Q: What does a mean-field microkinetic model on optB88-vdW//rev-vdW-DF2 (worse than guessing on published processes) give for thermal ALD cycle RuCp(CO)2Et/purge/NH3/purge for Ru growth on Ru(10-11) (doses: 10 Pa for 2 s then 100 Pa for 10 s, with 5 s purges) (remark: this model missed its lab check; the model has no sink for the precursor's carbon, so any that stays limits growth; no growth of Ru, with solid C favoured; that may be false, as this functional puts deposition too far uphill)?
A: The net Ru atom uptake per ALD cycle at 100 °C is 0.00 atoms/nm², the net Ru atom uptake per ALD cycle at 200 °C is 0.00 atoms/nm² and the net Ru atom uptake per ALD cycle at 300 °C is 0.00 atoms/nm².